First-principles data

compound  symmetry  functional  result
tetragonal KTlCaCl4  I4mm  r²SCAN+rVV10  effective hole mass parallel to the ab plane 3.2 m0; hole effective mass along the c axis 4.7 m0
rhombohedral AmO2F2  R-3m  r²SCAN+rVV10  effective hole mass parallel to the ab plane 11 m0
RbNa2Pu2O7  Cmcm  r²SCAN  mh* (∥ a) 2.1 m0; hole effective mass along the c axis 11 m0; b-axis hole effective mass 23 m0
trigonal Rb2NaRhH6  P-3m1  r²SCAN  effective hole mass parallel to the ab plane 30 m0
monoclinic C16H15FN2Pd  C2/c  r²SCAN+rVV10  hole effective mass along the c axis 5.1 m0; b-axis hole effective mass 33 m0
tetragonal RbTcO2F4  P-42_1m  r²SCAN+rVV10  effective hole mass parallel to the ab plane 26 m0
hexagonal CsNiH3  P6_3/mmc  r²SCAN  effective hole mass parallel to the ab plane 4.0 m0; hole effective mass along the c axis 0.72 m0
monoclinic In3O4F  Cc  r²SCAN  effective hole mass along a direction tilted 4° from the c axis 2.9 m0; b-axis hole effective mass 6.2 m0; mh* (4° from a*) 15 m0